{"formula": "InGaSeTe", "sg": "#156", "case": "V_Se⁰ defect (site 1 of 3), 36-atom cell, μ_i = μ_i(pure element)", "xc": "rVV10", "formation energy [eV]": 2.22}
{"formula": "NbIr₈", "sg": "#139", "case": "Nb_Ir⁰ defect (next to 11 Ir and 1 Nb), in the niobium-rich limit, using a cell of 27 atoms", "xc": "HSE", "remark": "doubtful: it includes the strain energy of another functional's geometry", "formation energy [eV]": -1.80}
{"formula": "Sr₅InGe₂", "sg": "#69", "case": "Ge_In⁰ defect, 32-atom cell, μ_i = μ_i(pure element)", "xc": "BEEF-vdW", "remark": "doubtful: it includes the strain energy of another functional's geometry", "formation energy [eV]": -0.50}
{"formula": "Hf₄Se₇Te", "sg": "#156", "case": "Teᵢ⁰ defect, 36-atom cell, μ_i = μ_i(pure element)", "xc": "rVV10", "formation energy [eV]": 2.48}